DFT results

At the r²SCAN+rVV10 level, the band of the Hf-O stretch of OH bonded to Hf (mixed with the bend of OH bonded to Hf; the 3rd highest in wavenumber of 3 such; 2 modes per cell) at the reacting site before the step Hf-O-H* + AlMe3 → Hf-O-AlMe2* + CH4 (earlier: HfCl4 binds at O-H and loses Cl as HCl, then H2O replaces the grafted group's Cl with OH, releasing HCl (three times)) on alpha-cristobalite SiO₂ (101) surface carrying 4.9 × 10¹⁴ single silanols/cm² (1.6 nm² surface cell) (remark: such values missed their lab check in r2SCAN+rVV10) shows an intensity-weighted ⟨ν̃_harm⟩ of 546 cm⁻¹ and a harmonic frequency with H replaced by D of 496 cm⁻¹.